Calculated properties

Q: What does r2SCAN + Boltzmann transport with electron-phonon scattering give for LiTl (Pm-3m) (remark: this method missed its lab check on Hall coefficients for a constant mean free path; may not be converged; the phonons aren't converged)?
A: The 295 K ordinary Hall coeff. (low field, − for electrons, + for holes) is -0.101 ×10⁻¹⁰ m³/C and the μ_Hall (T = 295 K, e-ph scattering only) is 0.84 cm2/V·s.

Task: estimate the PBEsol + Boltzmann transport with a constant mean free path result for epsilon-TaN (P-62m) (cell and coordinates from the r²SCAN meta-GGA) (remark: the same calculation in r2SCAN missed its lab check; the mean Hall coefficient's sign depends on the scattering that is assumed).
Answer: ordinary low-field Hall coefficient R_H for B ∥ a at 295 K (negative for electrons) -0.848 ×10⁻¹⁰ m³/C, ordinary part of the weak-field Hall coefficient at 295 K for H//c (R_H < 0 if electron-like) -2.51 ×10⁻¹⁰ m³/C and ordinary Hall coefficient R_0 in the weak-field limit at 295 K, averaged over directions (negative for electron-like carriers) -1.40 ×10⁻¹⁰ m³/C

Q: What does PBEsol + Boltzmann transport with electron-phonon scattering give for D022 TaNi3 (I4/mmm) (remark: the same calculation in r2SCAN missed its lab check on Hall coefficients for a constant mean free path)?
A: The ordinary low-field Hall coefficient R_H for B ∥ a at 295 K (negative for electrons) is 1.78 ×10⁻¹⁰ m³/C, the ordinary part of the weak-field Hall coefficient at 295 K for H//c (R_H < 0 if electron-like) is 1.51 ×10⁻¹⁰ m³/C, the ordinary Hall coefficient R_0 in the weak-field limit at 295 K, averaged over directions (negative for electron-like carriers) is 1.70 ×10⁻¹⁰ m³/C and the phonon-limited Hall mobility at 295 K from direction-averaged transport coefficients is 18 cm2/V·s.

Q: What does r2SCAN + spin-orbit coupling + Boltzmann transport with a constant relaxation time give for Pt2Al3 (P-3m1) (cell and coordinates from the r²SCAN meta-GGA) (remark: the same calculation in r2SCAN missed its lab check on Hall coefficients for a constant mean free path)?
A: The ordinary low-field Hall coefficient R_H for B ∥ a at 295 K (negative for electrons) is 4.35 ×10⁻¹⁰ m³/C, the ordinary part of the weak-field Hall coefficient at 295 K for H//c (R_H < 0 if electron-like) is 4.99 ×10⁻¹⁰ m³/C and the ordinary Hall coefficient R_0 in the weak-field limit at 295 K, averaged over directions (negative for electron-like carriers) is 4.56 ×10⁻¹⁰ m³/C.

Q: What does LAK + Boltzmann transport with a constant relaxation time give for Nb3Al2C (P4132) (r2SCAN structure) (remark: the same calculation in r2SCAN missed its lab check on Hall coefficients for a constant mean free path)?
A: The 295 K ordinary Hall coeff. (low field, − for electrons, + for holes) is -6.00 ×10⁻¹⁰ m³/C.

Q: What does LAK + Boltzmann transport with a constant relaxation time give for ZrCo3B2 (R-3m) (cell and coordinates from the r²SCAN meta-GGA) (remark: the same calculation in r2SCAN missed its lab check on Hall coefficients for a constant mean free path; so anisotropic that a polycrystal's value can lie far from the mean)?
A: The ordinary low-field Hall coefficient R_H for B ∥ a at 295 K (negative for electrons) is 3.56 ×10⁻¹⁰ m³/C, the ordinary part of the weak-field Hall coefficient at 295 K for H//c (R_H < 0 if electron-like) is -1.90 ×10⁻¹⁰ m³/C and the ordinary Hall coefficient R_0 in the weak-field limit at 295 K, averaged over directions (negative for electron-like carriers) is 1.74 ×10⁻¹⁰ m³/C.

Q: What does PBEsol + Boltzmann transport with a constant mean free path give for Y2Ru3Ge5 (Ibam) (geometry optimized at the r²SCAN level, axis convention c < a < b) (remark: the same calculation in r2SCAN missed its lab check; the mean Hall coefficient's sign depends on the scattering that is assumed; so anisotropic that a polycrystal's value can lie far from the mean)?
A: The ordinary low-field Hall coefficient R_H for B ∥ a at 295 K (negative for electrons) is -25.5 ×10⁻¹⁰ m³/C, the ordinary R_H at 295 K (H ∥ b, low-field limit, negative if electron-like) is 12.4 ×10⁻¹⁰ m³/C, the ordinary part of the weak-field Hall coefficient at 295 K for H//c (R_H < 0 if electron-like) is 7.71 ×10⁻¹⁰ m³/C and the ordinary Hall coefficient R_0 in the weak-field limit at 295 K, averaged over directions (negative for electron-like carriers) is -1.81 ×10⁻¹⁰ m³/C.

Q: What does r2SCAN + Boltzmann transport with a constant mean free path give for Bi4I (C2/m) (r2SCAN structure, axes b < c < a) (remark: this method missed its lab check; without dispersion, so weakly bound layers or chains may lie too far apart; the mean Hall coefficient's sign depends on the scattering that is assumed; so anisotropic that a polycrystal's value can lie far from the mean)?
A: The ordinary Hall coefficient R_0 in the weak-field limit at 295 K, averaged over directions (negative for electron-like carriers) is 19.7 ×10⁻¹⁰ m³/C.

Q: What does r2SCAN + Boltzmann transport with a constant relaxation time give for hcp Ru (P63/mmc) (r2SCAN structure) (remark: this method missed its lab check on Hall coefficients for a constant mean free path)?
A: The ordinary low-field Hall coefficient R_H for B ∥ a at 295 K (negative for electrons) is 0.953 ×10⁻¹⁰ m³/C, the ordinary part of the weak-field Hall coefficient at 295 K for H//c (R_H < 0 if electron-like) is 0.829 ×10⁻¹⁰ m³/C and the ordinary Hall coefficient R_0 in the weak-field limit at 295 K, averaged over directions (negative for electron-like carriers) is 0.912 ×10⁻¹⁰ m³/C.

Task: estimate the HSE06 + Boltzmann transport with a constant relaxation time result for BaTl2 (P63/mmc) (cell and coordinates from the r²SCAN meta-GGA) (remark: the same calculation in r2SCAN missed its lab check on Hall coefficients for a constant mean free path; the mean Hall coefficient's sign depends on the scattering that is assumed).
Answer: ordinary low-field Hall coefficient R_H for B ∥ a at 295 K (negative for electrons) -14.5 ×10⁻¹⁰ m³/C, ordinary part of the weak-field Hall coefficient at 295 K for H//c (R_H < 0 if electron-like) -54.6 ×10⁻¹⁰ m³/C and ordinary Hall coefficient R_0 in the weak-field limit at 295 K, averaged over directions (negative for electron-like carriers) -27.9 ×10⁻¹⁰ m³/C

Q: What does PBEsol + Boltzmann transport with electron-phonon scattering give for gamma-MoC (P-6m2) (remark: the same calculation in r2SCAN missed its lab check on Hall coefficients for a constant mean free path)?
A: The ordinary low-field Hall coefficient R_H for B ∥ a at 295 K (negative for electrons) is 5.01 ×10⁻¹⁰ m³/C, the ordinary part of the weak-field Hall coefficient at 295 K for H//c (R_H < 0 if electron-like) is 7.79 ×10⁻¹⁰ m³/C, the ordinary Hall coefficient R_0 in the weak-field limit at 295 K, averaged over directions (negative for electron-like carriers) is 5.94 ×10⁻¹⁰ m³/C and the phonon-limited Hall mobility at 295 K from direction-averaged transport coefficients is 80 cm2/V·s.

Q: What does r2SCAN + Boltzmann transport with a constant relaxation time give for YCoGe2 (Cmcm) (geometry optimized at the r²SCAN level, axis convention c < a < b) (remark: this method missed its lab check on Hall coefficients for a constant mean free path; so anisotropic that a polycrystal's value can lie far from the mean)?
A: The ordinary low-field Hall coefficient R_H for B ∥ a at 295 K (negative for electrons) is 3.01 ×10⁻¹⁰ m³/C, the ordinary R_H at 295 K (H ∥ b, low-field limit, negative if electron-like) is 0.596 ×10⁻¹⁰ m³/C, the ordinary part of the weak-field Hall coefficient at 295 K for H//c (R_H < 0 if electron-like) is 1.43 ×10⁻¹⁰ m³/C and the ordinary Hall coefficient R_0 in the weak-field limit at 295 K, averaged over directions (negative for electron-like carriers) is 1.68 ×10⁻¹⁰ m³/C.